Calculated properties

HISS gives Sb$_{3}$Te$_{2}$Se$_{2}$ (C2/m) a density of electronic states g(E) within roughly 0.2 eV on either side of the Fermi level of 0.333 states/eV per atom.
GGA-PBEsol predicts that a (110)-oriented surface of Co$_{5}$Si (P4/mmm) (3.6 Å film) has a density of electronic states g(E) within roughly 0.2 eV on either side of the Fermi level of 0.965 states/eV per atom, a spin polarization ratio near the Fermi energy of -48.91 % and a largest local magnetic moment (spin contribution) of 1.751 μ_B.
GGA-PBEsol gives a (11$\bar{2}$0)-oriented surface of HfTaB$_{4}$ (P6/mmm) (9.3 Å film) a density of electronic states g(E) within roughly 0.2 eV on either side of the Fermi level of 0.167 states/eV per atom.
r²SCAN gives a (11$\bar{2}$0)-oriented surface of PtAgBi$_{6}$ (R$\bar{3}$) (7.0 Å film) a density of electronic states g(E) within roughly 0.2 eV on either side of the Fermi level of 0.215 states/eV per atom.
LDA gives a (110)-oriented surface of Ta$_{3}$VW$_{4}$ (P4/mmm) (11.2 Å film) (remark: doubtful) a density of electronic states g(E) within roughly 0.2 eV on either side of the Fermi level of 0.876 states/eV per atom.
WC gives a (110) slab of MgYAuAg (about 7 Å thick, with Hg for the outermost Ag) a density of electronic states g(E) within roughly 0.2 eV on either side of the Fermi level of 0.762 states/eV per atom.
GGA-PBEsol gives the (11-20) surface of Hf3TiBi2P2 (P3m1) (9.4 Å film) a density of electronic states g(E) within roughly 0.2 eV on either side of the Fermi level of 0.535 states/eV per atom.
r²SCAN predicts that a (11$\bar{2}$0)-oriented surface of 2H-gold (8.6 Å film) (remark: doubtful) has a density of electronic states g(E) within roughly 0.2 eV on either side of the Fermi level of 0.214 states/eV per atom.
GGA-PBEsol predicts that a (100)-oriented surface of CaHfIr (P4/nmm) (4.5 Å film) (remark: doubtful) has a density of electronic states g(E) within roughly 0.2 eV on either side of the Fermi level of 0.807 states/eV per atom.
r²SCAN+rVV10 gives a (100)-oriented surface of LaFeIrSi$_{2}$ (I$\bar{4}$m2) (12.2 Å film) (remark: doubtful) a density of electronic states g(E) within roughly 0.2 eV on either side of the Fermi level of 0.487 states/eV per atom, a spin polarization ratio near the Fermi energy of -0.02 % and a largest local magnetic moment (spin contribution) of 2.536 μ_B.
r²SCAN gives a (001)-oriented surface of Au$_{8}$Cu (I4/mmm) (5.9 Å film) (remark: doubtful) a density of electronic states g(E) within roughly 0.2 eV on either side of the Fermi level of 0.354 states/eV per atom.
vdW-DF3-opt1 gives the (11-20) surface of Ta3MoGa2C2 (P3m1) (7.7 Å film) a density of electronic states g(E) within roughly 0.2 eV on either side of the Fermi level of 0.654 states/eV per atom.
HSE predicts that the (110) surface of WPt5Zn4 (P4/mmm) (7.9 Å film) has a density of electronic states g(E) within roughly 0.2 eV on either side of the Fermi level of 0.308 states/eV per atom.
GGA-PBEsol gives TaV2Si6 (C222) a density of electronic states g(E) within roughly 0.2 eV on either side of the Fermi level of 0.494 states/eV per atom, a Voigt–Reuss–Hill shear modulus of 151.8 GPa, a VRH Young's modulus of 359.2 GPa, an isotropic Poisson ratio (VRH) of 0.183, an isotropic aggregate V$_{P}$ of 7.858 km/s and a polycrystalline transverse sound velocity of 4.892 km/s.
r²SCAN gives the (100) surface of Ti3Sb (I4/mcm) (10.4 Å film) a density of electronic states g(E) within roughly 0.2 eV on either side of the Fermi level of 1.230 states/eV per atom.
r²SCAN gives SrAu5Ga (I-4m2) a density of electronic states g(E) within roughly 0.2 eV on either side of the Fermi level of 0.291 states/eV per atom.
vdW-DF predicts that AuSn$_{4}$Sb$_{2}$ (C2/m) has a density of electronic states g(E) within roughly 0.2 eV on either side of the Fermi level of 0.393 states/eV per atom.
vdW-DF3-opt1 predicts that a (10$\bar{1}$0)-oriented surface of Rh$_{2}$Au$_{3}$Zn$_{4}$ (P$\bar{3}$m1) (3.7 Å film) (remark: doubtful) has a density of electronic states g(E) within roughly 0.2 eV on either side of the Fermi level of 0.371 states/eV per atom.
HSE gives a (010)-oriented surface of YTaN$_{2}$ (Pnma) (6.4 Å film) a density of electronic states g(E) within roughly 0.2 eV on either side of the Fermi level of 0.355 states/eV per atom.
r²SCAN predicts that a (10$\bar{1}$0)-oriented surface of V$_{4}$Cr$_{2}$Mn$_{3}$ (P$\bar{3}$m1) (13.9 Å film) has a density of electronic states g(E) within roughly 0.2 eV on either side of the Fermi level of 0.685 states/eV per atom.
GGA-PBEsol gives a (100)-oriented surface of In$_{3}$Ga$_{2}$Sn$_{2}$ (C2/m) (15.3 Å film) (remark: doubtful) a density of electronic states g(E) within roughly 0.2 eV on either side of the Fermi level of 0.393 states/eV per atom.
HSE gives a (100)-oriented surface of palladium silicide (P4/nmm) (9.3 Å film) a density of electronic states g(E) within roughly 0.2 eV on either side of the Fermi level of 0.145 states/eV per atom.
GGA-PBEsol gives HfZr$_{2}$Ag (P4/mmm) a density of electronic states g(E) within roughly 0.2 eV on either side of the Fermi level of 0.741 states/eV per atom, a Voigt–Reuss–Hill shear modulus of 48.45 GPa, a VRH Young's modulus of 127.1 GPa, a C11 of 184.5 GPa, a C12 of 54.40 GPa and a C13 of 96.36 GPa.
GGA-PBEsol predicts that a (110)-oriented surface of La$_{3}$Zn$_{2}$ (I4/mmm) (7.9 Å film) (remark: doubtful) has a density of electronic states g(E) within roughly 0.2 eV on either side of the Fermi level of 0.896 states/eV per atom.
GGA-PBEsol gives the (110) surface of Mg4Pt5Al (P4/mmm) (8.3 Å film) a density of electronic states g(E) within roughly 0.2 eV on either side of the Fermi level of 0.394 states/eV per atom.
BEEF-vdW gives a (110)-oriented surface of Hf$_{5}$In$_{3}$ (P4/mmm) (10.9 Å film) a density of electronic states g(E) within roughly 0.2 eV on either side of the Fermi level of 1.034 states/eV per atom.
r²SCAN predicts that a (110)-oriented surface of TaIr (I4$_{1}$/amd) (9.6 Å film) has a density of electronic states g(E) within roughly 0.2 eV on either side of the Fermi level of 0.672 states/eV per atom.
BEEF-vdW predicts that a (100) film of TiRhSi (about 12 Å thick) has a density of electronic states g(E) within roughly 0.2 eV on either side of the Fermi level of 0.765 states/eV per atom.
BLYP predicts that a (001) slab of Mg$_{2}$ZnO$_{3}$ (about 13 Å thick ({100} on the underlying cubic axes), with Cu for the outermost Zn) has a density of electronic states g(E) within roughly 0.2 eV on either side of the Fermi level of 0.376 states/eV per atom.
TASK predicts that the (010) surface of LaYNiCu (Amm2) (7.5 Å film) has a density of electronic states g(E) within roughly 0.2 eV on either side of the Fermi level of 0.548 states/eV per atom.
HISS predicts that a (101)-oriented surface of Nb$_{3}$Pd$_{2}$ (I4/mmm) (11.0 Å film) has a density of electronic states g(E) within roughly 0.2 eV on either side of the Fermi level of 0.650 states/eV per atom.
r²SCAN+SOC predicts that a (100)-oriented surface of LaZr$_{2}$Ga$_{2}$ (I4/mmm) (6.4 Å film) has a density of electronic states g(E) within roughly 0.2 eV on either side of the Fermi level of 1.136 states/eV per atom.